Computed values

Crystal  Symmetry  Theory  Result
ZrCrB4  Pbam  r²SCAN  product of resistivity and electron mean free path along the least favourable axis 35.7 ×10⁻¹⁶ Ω m²
Ce2Zn6Ge3  P-62m  r²SCAN  product of resistivity and electron mean free path along the least favourable axis 82.8 ×10⁻¹⁶ Ω m²
Sr2Rh3AgSn4  P-4m2  r²SCAN  product of resistivity and electron mean free path along the least favourable axis 35.2 ×10⁻¹⁶ Ω m²
CaNi4Si2  I4/mcm  r²SCAN  product of resistivity and electron mean free path along the least favourable axis 20.1 ×10⁻¹⁶ Ω m²
Hf3Co8Ga  R3m  r²SCAN  product of resistivity and electron mean free path along the least favourable axis 19.9 ×10⁻¹⁶ Ω m²; degree of transport spin polarisation 35 %
Pd4SnB  Cmc2_1  r²SCAN  product of resistivity and electron mean free path along the least favourable axis 20.2 ×10⁻¹⁶ Ω m²
Mg7In5  C2/m  r²SCAN  product of resistivity and electron mean free path along the least favourable axis 14.3 ×10⁻¹⁶ Ω m²
YPt2Zn  R-3m  r²SCAN  product of resistivity and electron mean free path along the least favourable axis 24.1 ×10⁻¹⁶ Ω m²
Ra4YMn3O12  R-3m  r²SCAN+U  product of resistivity and electron mean free path along the least favourable axis 82.7 ×10⁻¹⁶ Ω m²; degree of transport spin polarisation 97 %
Ca2InBi2  P6_3/mmc  r²SCAN+rVV10  product of resistivity and electron mean free path along the least favourable axis 27.0 ×10⁻¹⁶ Ω m²
Ti4CrCo3  P4/mmm  r²SCAN  product of resistivity and electron mean free path along the least favourable axis 26.7 ×10⁻¹⁶ Ω m²; degree of transport spin polarisation 32 %
CaNiAl2  Cmcm  r²SCAN  product of resistivity and electron mean free path along the least favourable axis 18.6 ×10⁻¹⁶ Ω m²
Ni12CuGa3  P4/mmm  r²SCAN  product of resistivity and electron mean free path along the least favourable axis 18.0 ×10⁻¹⁶ Ω m²; degree of transport spin polarisation 35 %
Y3Mg3Pd2Al  P-62m  r²SCAN  product of resistivity and electron mean free path along the least favourable axis 30.1 ×10⁻¹⁶ Ω m²
Ba4Pd2Zn  Cm  r²SCAN  product of resistivity and electron mean free path along the least favourable axis 52.1 ×10⁻¹⁶ Ω m²
Ni5GaSi  P4/mmm  r²SCAN  product of resistivity and electron mean free path along the least favourable axis 13.8 ×10⁻¹⁶ Ω m²; degree of transport spin polarisation 8 %
Hf5FeCo4  P4/mmm  r²SCAN  product of resistivity and electron mean free path along the least favourable axis 16.9 ×10⁻¹⁶ Ω m²; degree of transport spin polarisation 60 %
Sc2Cr4Si5  Ibam  r²SCAN  product of resistivity and electron mean free path along the least favourable axis 66.1 ×10⁻¹⁶ Ω m²
Ca2LaNi8Pt  R-3m  r²SCAN  product of resistivity and electron mean free path along the least favourable axis 19.4 ×10⁻¹⁶ Ω m²; degree of transport spin polarisation 2 %
CaAu3Al3  P2_1/m  r²SCAN  product of resistivity and electron mean free path along the least favourable axis 22.7 ×10⁻¹⁶ Ω m²
Ca2Ni4Ge3Sb  P-4m2  r²SCAN  product of resistivity and electron mean free path along the least favourable axis 48.3 ×10⁻¹⁶ Ω m²
Hf2Co2Ag  P4/mbm  r²SCAN  product of resistivity and electron mean free path along the least favourable axis 17.7 ×10⁻¹⁶ Ω m²
Y2ScSi2  P4/mbm  r²SCAN  product of resistivity and electron mean free path along the least favourable axis 35.1 ×10⁻¹⁶ Ω m²; degree of transport spin polarisation 19 %
Ag6Cu3F14  P1  r²SCAN+U  product of resistivity and electron mean free path along the least favourable axis 848 ×10⁻¹⁶ Ω m²; degree of transport spin polarisation -100 %
Ta3Cr8Ga  P3m1  r²SCAN  product of resistivity and electron mean free path along the least favourable axis 23.9 ×10⁻¹⁶ Ω m²
Ca2PdSn3  Cm  r²SCAN  product of resistivity and electron mean free path along the least favourable axis 41.2 ×10⁻¹⁶ Ω m²
V6Zn2C  P-62m  r²SCAN  product of resistivity and electron mean free path along the least favourable axis 23.2 ×10⁻¹⁶ Ω m²
ZnIn2Ga6  P2/m  r²SCAN  product of resistivity and electron mean free path along the least favourable axis 10.5 ×10⁻¹⁶ Ω m²
Ca3Zn4Al7  C2/m  r²SCAN  product of resistivity and electron mean free path along the least favourable axis 23.0 ×10⁻¹⁶ Ω m²
La10Ge3Sb3  P-62m  r²SCAN  product of resistivity and electron mean free path along the least favourable axis 42.0 ×10⁻¹⁶ Ω m²; degree of transport spin polarisation 50 %
Ba4Pd3NbO12  R-3m  r²SCAN  product of resistivity and electron mean free path along the least favourable axis 186 ×10⁻¹⁶ Ω m²; degree of transport spin polarisation 100 %
CeCu4Al8  I4/mmm  r²SCAN  product of resistivity and electron mean free path along the least favourable axis 21.5 ×10⁻¹⁶ Ω m²